Computed values

Crystal	Space group	Method	ΔH_mix relative to Sr₃Ga₂As₄ (C2/c) and Sr₃Al₂As₄ (C2/c) [meV atom⁻¹]
AlAs₈Ga₃Sr₆	No. 1	HSE	0.126